First-principles data

TaNb2N3 [P-3m1], Zr substituting for Nb (site 1 of 2), 1 in 16; SG4; ΔE_sub -1.06 eV
NiPdGe [#129], Si_Ge, substitution level 1/8; WC (remark: doubtful: it includes the strain energy of another functional's geometry); ΔE_sub -0.72 eV
Co₃V [#221], Ag_Co, substitution level 1/24; optPBE-vdW; ΔE_sub 1.99 eV
TiMo2S3Se3 [Cm], Bi substituting for S (next to 1 Mo and 2 Ti), 1 in 9; r2SCAN+D3(BJ); ΔE_sub 2.31 eV
YZn6Ga2 [P4/mmm], Ca substituting for Y, 1 in 4; r2SCAN+SOC (remark: doubtful: it includes the strain energy of another functional's geometry); ΔE_sub 0.42 eV
TiCu₂AgS₄ [#121], Br_S, substitution level 1/16; MACE-MPA-0 (machine-learned potential); ΔE_sub -0.51 eV
FeNaCs₂Cl₆ [#139], Se_Cl, substitution level 1/18; PET-OMat-S (machine-learned potential); ΔE_sub 2.54 eV
Au₄Ti [#12], As_Au, substitution level 1/24; PET-OMat-S (machine-learned potential); ΔE_sub 0.82 eV
KYRuH6 [F-43m], Rb substituting for K, 1 in 8; MS-B86bl (remark: doubtful: it includes the strain energy of another functional's geometry); ΔE_sub 0.88 eV
ZnBe₃Te₄ [#215], Ga_Be, substitution level 1/12; HSE (remark: doubtful: it includes the strain energy of another functional's geometry); ΔE_sub 1.40 eV
Nb₄Ta₂CN₅ [#187], Sb_N (site 1 of 3), substitution level 1/20; r2SCAN+D3(BJ); ΔE_sub 9.97 eV
AlGaIn₂Sb₄ [#115], Cd_In (site 2 of 3), substitution level 1/8; MACE-MPA-0 (machine-learned potential); ΔE_sub 0.22 eV
Cu₈ZrMg₃ [#156], Co_Cu (site 1 of 4), substitution level 1/24; LDA (remark: doubtful: it includes the strain energy of another functional's geometry); ΔE_sub 0.78 eV
Ag₃SiTe₄ [#121], Br_Te, substitution level 1/16; HSE (remark: doubtful: it includes the strain energy of another functional's geometry); ΔE_sub -1.00 eV
ThSi2-type YSi₂, Rh_Si, substitution level 1/20; HSE; ΔE_sub -3.53 eV
Zn₄PdCa₂Si₃ [#115], Ni_Zn (site 3 of 3), substitution level 1/12; HSE; ΔE_sub -0.04 eV
GaCsS₃ [#14], In_Ga, substitution level 1/8; r²SCAN; ΔE_sub 0.54 eV
GaMn₃ [#11], Ge_Ga, substitution level 1/8; MACE-MPA-0 (machine-learned potential) (remark: doubtful); ΔE_sub -0.10 eV
Sn2PtSe6 [C2/m], Bi substituting for Se (next to 1 Pt and 2 Sn), 1 in 18; r2SCAN+rVV10; ΔE_sub 1.51 eV
Ga₃Rh₄Hf [#123], Si_Ga (site 2 of 3), substitution level 1/12; r2SCAN+SOC (remark: doubtful: it includes the strain energy of another functional's geometry); ΔE_sub 0.41 eV
Sr2CaNAs [Imma], Bi substituting for As, 1 in 8; HSE; ΔE_sub 0.34 eV
PdLa₂O₂ [#139], Gd_La, substitution level 1/10; HSE; ΔE_sub 0.05 eV
FeCo₂Si [#225], Zn_Si, substitution level 1/8; LDA (remark: doubtful: it includes the strain energy of another functional's geometry); ΔE_sub 0.71 eV
Zn₂Cd₂S₃Se [#42], As_S (site 2 of 2), substitution level 1/12; MACE-MPA-0+D3(BJ) (machine-learned potential); ΔE_sub 1.81 eV